Simulation summary

- In2AsSb (space group P3m1), -1.5% uniaxial strain parallel to [0001]: PET-OMat-S (machine-learned potential) energy relative to the unstrained cell 1.812 meV/atom, uniaxial stress, positive in tension -1.171 GPa
- rhombohedral In2O3, -1% equibiaxial strain in (0001): DFT (PBE) energy relative to the unstrained cell 2.604 meV/atom, mean in-plane stress, positive in tension -2.959 GPa